First-principles data

compound & symmetry & case & method & remark & result \\
\hline
nitrogen substituting for oxygen in amorphous indium gallium oxide with In:Ga = 3:1 & - & at an O site originally bonded to Ga at 1.84 Å, Ga at 1.88 Å, In at 2.18 Å & DD-PBE0 & a learned potential made the glass; not checked against measurements, and a related check on crystals missed; a single hole may be bound too weakly; one site in one model & (+/0) level's depth below the conduction band minimum 0.64 eV; (0/-) level's depth below the conduction band minimum 0.90 eV; (+/0) level relative to the valence band maximum 2.36 eV; (0/-) level relative to the valence band maximum 2.10 eV \\
Al & Fm$\bar{3}$m & surface step with line direction [011] on the (100) plane, unreconstructed, one layer high, from the vicinal (11 -1 1) surface with terraces 15.6 Å wide & r2SCAN+rVV10 on rescaled PBEsol geometries & this method missed its lab check; not converged with the slab's thickness or the k-mesh & E$_{step}$ per period along the step 155 meV; ledge energy per unit length 55.1 meV/Å \\
gas-phase dissociation InMe3(NHMe2) → InMe2(NHMe2) + CH3 & - & - & ωB97M-V//ωB97X-D3(BJ) & not checked against measurements & BDE at 0 K 2.88 eV \\
gaseous SiCl(NHtBu) & - & name: (tert-butylamido)chlorosilicon & ωB97M-V//ωB97X-D3(BJ) & not checked against measurements & adiabatic ionization energy 8.50 eV \\
reaction SiF$_2$I$_2$* → SiF$_2$I* + I* on Ru/Si-terminated CsCl-type RuSi(110) & - & - & harmonic transition-state theory on RPBE//rev-vdW-DF2 & an adsorbed state has a lower form, perhaps behind a barrier; it probably has a faster way to split; the reactant is unbound in this method, so this means little & decadic logarithm of the forward rate coefficient in s⁻¹ at 200 °C 10.8; decadic logarithm of the forward rate coefficient in s⁻¹ at 300 °C 11.3; decadic logarithm of the forward rate coefficient in s⁻¹ at 400 °C 11.6 \\
TiSi$_2$ & Cmcm & freestanding 0.9 nm thick membrane with (010) surface orientation, made, 6 atomic layers, both faces Si-terminated and cut 1.99 Å above the next Ti layer, 300 K, current along [001] & r²SCAN & not checked against measurements & width-normalised Sharvin conductance G$_{Sh}$/W 9.26 G₀/nm; ballistic conductance per unit cross-sectional area 0.795 ×10¹⁵ S/m²; (G$_{bal}$/A)/(G$_{bal}$/A)_bulk 2.12; electrical conductivity normalized to the bulk value for the same constant relaxation time 1.78 \\
single O atom inserted into amorphous WN & - & in one cell, at the highest saddle of the easiest endless path, with nearby atoms W 2.02, W 2.10, W 2.16, W 2.28 Å away & r²SCAN & a learned potential made the glass & O Bader charge -1.14 e; partial atomic volume Ω_O (rough estimate) 6.3 Å³; maximum host-atom displacement (N atom) 0.75 Å \\
cubic BAs & F-43m & interstitial F, charge -1, no free-carrier scattering & r2SCAN + T-matrix and Boltzmann transport & this method missed its lab check on dopants that give free carriers & defect density threshold for 10% suppression of κ$_{ph}$ at T = 300 K 1.4e+18 cm^-3; defect density threshold for 50% suppression of κ$_{ph}$ at T = 300 K 1.6e+19 cm^-3 \\
pair of neutral O atoms in vacuum & - & lowest electronic state found, head-on collision, by centre-of-mass energy & scalar-relativistic CCSD(T) & not checked against measurements; less sure, as one determinant describes the pair poorly & apsis of the collision at 100 eV 0.569 Å; apsis of the collision at 300 eV 0.4153 Å \\
PtPb$_3$Bi & P4$_2$/mnm & r2SCAN structure & LAK & without dispersion, so weakly bound layers or chains may lie too far apart & ballistic conductance per unit area across the (001) plane 0.428 ×10¹⁵ S/m²; ballistic conductance per unit area across the (100) plane 0.278 ×10¹⁵ S/m²; ballistic conductance per unit area across the (110) plane 0.274 ×10¹⁵ S/m²; ballistic conductance per unit area across the (101) plane 0.417 ×10¹⁵ S/m²; ballistic conductance per unit area across the (111) plane 0.405 ×10¹⁵ S/m² \\
methylated amorphous SiO2 (a model of SiOCH), with 2.8 Si-CH3 and 1.4 OH per nm² & - & reaction O-H* + Ru(dmbd)(CO)3 → O-Ru(CO)3(dmbd·H)* (Ru(dmbd)(CO)3 = tricarbonyl(2,3-dimethylbutadiene)ruthenium) at a full inhibitor layer of (dimethylamino)trimethylsilane (bound by SiMe3(NMe2) + H* → SiC3H9* + C2H7N; 0.7 per nm²), 1.45 nm² cell, gas at 10 Pa & transition-state theory on optB88-vdW//r2SCAN+rVV10 & not checked against measurements; an unconfirmed saddle; one patch of a glass that a learned potential made; the product can fall back, so it assumes a further step that takes 1 s; the slab may have a lower form; with estimated vibrations & common logarithm of the net per-site reaction rate in s⁻¹ at 150 °C, competition from other reactions ignored -15.3; common logarithm of the net per-site reaction rate in s⁻¹ at 250 °C, competition from other reactions ignored -15.2; common logarithm of the net per-site reaction rate in s⁻¹ at 350 °C, competition from other reactions ignored -15.2 \\
Nb$_5$Ga$_4$ & P6$_3$/mcm & r2SCAN structure & r2SCAN with spin–orbit coupling + Boltzmann transport with a constant mean free path & not checked against measurements & orbital MR (B ⊥ I, Bλ = 100 T nm, three-axis average) 5.4 %; orbital MR (B ⊥ I, Bλ = 1000 T nm, three-axis average) 110 %; orbital contribution to the longitudinal magnetoresistance at Bλ = 100 T nm, averaged over x, y and z 1.8 %; orbital contribution to the longitudinal magnetoresistance at Bλ = 1000 T nm, averaged over x, y and z 22 % \\
gaseous tetrachlorooxotungsten (WOCl4) & - & O atom (bonded to W), isolated molecule & HSE06 ΔSCF on r2SCAN+rVV10 geometries & its lab check passed, but lacked some of these elements & O 1s core ionization energy (vacuum-level reference, calibrated using one measured peak) 538.93 eV; O 1s XPS peak shift in binding energy, referenced to O with 2 bonded H neighbours in H$_2$O vapour -0.97 eV \\
gaseous hydrogen cyanide (HCN) & - & C atom (bonded to H and N), isolated molecule & r2SCAN ΔSCF on r2SCAN+rVV10 geometries & - & C 1s core ionization energy (vacuum-level reference, calibrated using one measured peak) 293.52 eV; C 1s XPS peak shift in binding energy, referenced to C with 4 bonded H neighbours in CH$_4$ vapour 2.67 eV; C 1s initial-state shift vs. C bound to 4 H in CH$_4$(g) 2.08 eV; screening term in ΔE$_B$(C 1s) relative to C bound to 4 H in CH$_4$(g) 0.59 eV \\
wurtzite AlN with Si on 2.08% of the cation sites and C on 2.08% of the anion sites & - & stress-free, one quasi-random Al47SiCN47 cell & LDA & the same calculation in HSE06 missed its lab check & calculated electronic band gap (counting any defect levels) 4.00 eV \\
polar orthorhombic (Pca21) HfO2 with Ti on 3.12% of the cation sites & - & stress-free, one quasi-random Hf31TiO64 cell, uniform polarization reversal with the polar and spacer layers swapping roles & r²SCAN & not checked against measurements & ferroelectric switching barrier 55.0 meV per formula unit; energy difference between the reversed and initial states at fixed dopant positions 0.0 meV per formula unit; ½ΔP on switching, c-axis component 51.8 μC/cm2 \\
RuAl & Pm$\bar{3}$m & (201) slab, unreconstructed, vicinal to Al-ended (100), lowest-energy edge termination in PBEsol at midway chemical potentials, whose least coordinated atom is Al with 6 neighbours, with 0.5 more Al atoms per period than the crystal and its terraces would have & GGA-PBEsol & not checked against measurements & work function Φ 3.96 eV \\
beta-brass (CuZn) & Pm-3m & (110) top surface, current in that plane and perpendicular to [001], single crystal with fully diffuse surfaces & r2SCAN + a Boltzmann size-effect model & not checked against measurements; its bulk resistivity comes from a calculation that missed its lab check & thin-film resistivity at 295 K and 5 nm thickness 9.20 micro-ohm cm; thin-film resistivity at 295 K and 10 nm thickness 6.83 micro-ohm cm; thin-film resistivity at 295 K and 20 nm thickness 5.40 micro-ohm cm \\
scission of surface-bound Al(CH$_3$)$_3$F into surface-bound Al(CH$_3$)$_2$F and CH$_3$ on Mo(111) & - & - & rev-vdW-DF2 & this method puts whole depositions too far uphill & surface reaction energy ΔE, each adsorbate in its own cell -1.69 eV \\
second transition state (TS2) for breaking the Si-N bond of the Si3N4 model cluster Si(NH$_2$)$_2$F-NH$_2$ with OH⁻(aq) & - & 3 further explicit waters, etchant at 1 mol/L, associative path; at this point: H transfer & ωB97M-V/SMD//B3LYP-D4 & - & Wiberg bond index (WBI) for the Si-N bond to the departing group 0.74; IAO charge on the central Si atom 1.79 e; net atomic charge of the leaving N from IAO population analysis -1.01 e \\
ZnInGaO4 & R3m & P on Zn's site, ordered model, charge +3, no free-carrier scattering, 1e20 defects/cm³ & HSE06 (partly with r2SCAN force constants) + T-matrix and Boltzmann transport & the same calculation in r2SCAN missed its lab check on dopants that give free carriers; the real, disordered material conducts heat much less well & ⟨τ$_{ph}$-def⁻¹⟩ at 0.5 THz (mass difference only) 0.0013 ns⁻¹; ⟨τ$_{ph}$-def⁻¹⟩ at 1 THz (mass difference only) 0.021 ns⁻¹; ⟨τ$_{ph}$-def⁻¹⟩ at 1.5 THz (mass difference only) 0.11 ns⁻¹; ⟨τ$_{ph}$-def⁻¹⟩ at 2 THz (mass difference only) 0.39 ns⁻¹; ⟨τ$_{ph}$-def⁻¹⟩ at 3 THz (mass difference only) 4.5 ns⁻¹; ⟨τ$_{ph}$-def⁻¹⟩ at 4 THz (mass difference only) 15 ns⁻¹ \\
4H-SiC & P6$_3$mc & vacancy on the C sublattice, in its lowest form at each charge & HSE & not checked against measurements & shift of the defect formation energy on -1.5% hydrostatic volume change, q = +1, Fermi level pinned at the valence band maximum -32 meV; shift of the defect formation energy on +1.5% hydrostatic volume change, q = +1, Fermi level pinned at the valence band maximum 21 meV; formation enthalpy change of the defect in charge state +1 with +2% equibiaxial strain in the (001) plane, Fermi energy at the valence-band edge 92 meV; ΔE$_{form}$ (-1% strain, uniaxial stress ∥ [100], q = +1, E$_F$ at VBM, most stable orientation) -17 meV; ΔE$_{form}$ (+1% strain, uniaxial stress ∥ [100], q = +1, E$_F$ at VBM, most stable orientation) 20 meV \\
sixth transition state in the aqueous cleavage of the Si-N bond of Si(NH2)3-NHSiH3 (a cluster model of silicon nitride) by water (helped by NH4⁺) & - & 3 further explicit waters, etchant at 1 mol/L, associative path; at this point: Si-N breaks & B3LYP-D4/C-PCM & - & distance between the central Si and the leaving N 2.499 Å; modulus of the imaginary frequency ω$_i$ 126 cm-1 \\
Te_Se in free-standing monolayer 1T-SnSe$_2$ & - & - & r2SCAN+rVV10 with spin–orbit coupling & such values missed their lab check & (2+/0) level relative to the valence band maximum -0.26 eV; (2+/0) level's depth below the conduction band minimum 1.34 eV; CTL (+2/0) w.r.t. vacuum -6.56 eV \\
bare α-Al2O3(0001) & - & C atom (in C2H5; bonded to 3 H and C) of reacted ZnEt2 (split into C2H5Zn (on O) and C2H5 (on Al)), coverage 0.73 per nm² & r2SCAN on r2SCAN+rVV10 geometries & other products may be lower & net Bader charge of the carbon atom in the ground state 0.01 e; Bader charge on core-ionised C, counting the hole's positive charge -1.09 e; change in adsorbate Bader electron population from the ground state to the core-hole state (overestimates electron transfer) 0.11 \\
gaseous Ti(SH)2 & - & name: bis(sulfanyl)titanium & binary-encounter-Bethe (BEB) theory on Hartree-Fock orbitals with an ωB97M-V threshold & not checked against measurements; Hartree-Fock's electronic state may differ from DFT's & peak total electron-impact ionisation cross-section 12.2 Å²; electron energy at the peak of the ionisation cross section 62 eV \\
Ga$_2$O$_3$ in the amorphous state & - & O atom (bonded to 3 Ga at 1.82 to 1.98 Å) (the higher in coupling of 2 such), defect-free, quenched sample 4 & LAK on r2SCAN geometries & such values missed their lab check; a learned potential made the glass & C_Q (e²qQ/h) of ¹⁷O 5.07 MHz \\
the reactant complex of the gas-phase addition MoOCl3 + CH3OH → Mo(CH3O)(OH)Cl3 & - & doublet & r2SCAN-D4//ωB97X-D3(BJ) & not checked against measurements & relative enthalpy ΔH at 298 K (isolated reactants taken as zero) -95.0 kJ/mol \\
HfZrO$_4$ & Pc & Ga substituting for Hf, polar orthorhombic phase, Hf and Zr in alternate (001) planes, charge -2, spin 1/2, about C1 symmetry, nucleus: O with 1 Ga at 1.96 Å, 1 Hf at 2.07 Å and 1 Zr at 2.09 Å, 1.96 Å from the atom with the most spin & PBEsol on HSE06 geometries & this charge is never the stable one & a$_{iso}$(¹⁷O) -80.3 MHz; anisotropic ¹⁷O hyperfine coupling constant b (A∥ = a + 2b) -8.79 MHz; Voronoi spin population of the atom 0.065 electrons \\
substitutional H on an O site in amorphous indium gallium oxide (In/Ga = 1/5) & - & - & HISS & a learned potential made the glass; not checked against measurements; leaves out levels buried in the valence band; some of its traps are shallow in r2SCAN, and may ionise in a larger cell & scatter (standard deviation) over sites of the occupied Kohn-Sham defect level, q = -1 0.47 eV \\
B$_4$C & Cm & H substituting for C, on the 2a site with 4 B neighbours at a mean 1.56 Å & r2SCAN with HSE06 band edges & this method missed its lab check & maximum stable charge state 1 e; lowest stable net charge -1 e \\
clean CoSi$_2$(111) surface with Si–Co–Si trilayer termination & - & surface Si atom (bonded to 3 Co and Si, and to Cl and Mo of the adsorbate; 0.1 Å above the adsorbate-free surface's top heavy atom) beside reacted MoCl5 (split into Cl3Mo (on Co and Si), Cl (on Co and Si) and Cl (on Si)), coverage 0.91 per nm² & r2SCAN on r2SCAN+rVV10 geometries & other products may be lower & net Bader charge of the silicon atom in the ground state 0.79 e; Bader charge on core-ionised Si, counting the hole's positive charge -0.03 e \\